DFT results

* hexagonal XeF₂ [P6₃/mmc]: HSE06+D3 ΔH_f -0.59 eV atom⁻¹ [measured: XeF2 (solid, I4/mmm): formation enthalpy = -162.8 kJ/mol, or -0.5624 eV/atom (298.15 K)]
* tetragonal Be₂BPN₄ [I4̄2m]: hybrid DFT (HSE06) ΔH_f -1.09 eV atom⁻¹
* monoclinic Cs₄GaAlSb₂Te₂ [C2]: DFT (r2SCAN) ΔH_f -0.82 eV atom⁻¹
* Zn3In2As2Se2S [Imm2]: DFT (r2SCAN) ΔH_f -0.65 eV atom⁻¹